DFT results

formula & symmetry & case & method & remark & result \\
\hline
ordered In$_{0.5}$Ga$_{0.5}$As & - & primary knock-on indium atom, CuAu-type ordered zincblende, As_4 first-neighbour shell, 144 atoms, T = 0 K, direction about 3° from [111] and 2° to the closest bond, passing 0.1 Å from the As atom 2.6 Å ahead, one MD run with a 10.9 eV recoil & r²SCAN & not checked against measurements & highest potential energy of any trajectory frame, referenced to the ideal crystal 8.86 eV \\
BN (boron nitride) & - & primary knock-on boron atom, hexagonal BN structure, bonded to 3 N, 192-atom cell at 0 K, at r2SCAN+rVV10's lattice, kicked about 3° off [0001], 88° from pointing at a bonded neighbour, on a line that passes 0.2 Å from the N atom 3.2 Å ahead, one trajectory after a recoil of 39.1 eV & r2SCAN molecular dynamics & - & potential energy increase ΔU with respect to the ideal lattice after 2.13 fs 2.29 eV; potential energy increase ΔU with respect to the ideal lattice after 2.99 fs 4.26 eV; potential energy increase ΔU with respect to the ideal lattice after 4.76 fs 8.69 eV; potential energy increase ΔU with respect to the ideal lattice after 7.14 fs 13.33 eV; potential energy increase ΔU with respect to the ideal lattice after 10.31 fs 27.45 eV; potential energy increase ΔU with respect to the ideal lattice after 15.24 fs 19.03 eV \\
cubic GaSb (gallium antimonide) & No. 216 & primary knock-on antimony atom, E$_{PKA}$ = 14.3 eV, one run, T = 0 K, 144 atoms, CN = 4 (Ga), initial velocity along [-0.2 -1 -0.57], 29° off the PKA→bonded neighbor vector, impact parameter b = 1.3 Å to Ga 2.3 Å ahead & r²SCAN & not checked against measurements & highest potential energy of any trajectory frame, referenced to the ideal crystal 11.59 eV \\
hexagonal GaN (gallium nitride) & No. 186 & primary knock-on nitrogen atom, wurtzite phase, primary knock-on atom with 4 Ga nearest neighbors, 192-atom simulation cell, T = 0 K, initial velocity along [-0.37 1 -0.63 0.32], 20° from the vector to a nearest neighbor, aimed 0.7 Å wide of the Ga atom 1.8 Å ahead, one 29.7 eV recoil event & r²SCAN & not checked against measurements; may depend on the k-points and the cell's size & highest potential energy of any trajectory frame, referenced to the ideal crystal 23.72 eV \\